First-principles data

According to r2SCAN, one impact of a neutral 50 eV Ar atom on β-Si₃N₄(0001), bare and reconstructed (perpendicular impact 0.1 Å from the topmost atom (N), trajectory 0.10 Å from N at the top and 1.47 Å from Si at −0.6 Å relative to the top, substrate T = 0 K, at the time of greatest force on the projectile) (remark: not checked against measurements; one trajectory, not a mean) has a potential energy with respect to the substrate at rest and the projectile at infinite separation of 17.65 eV.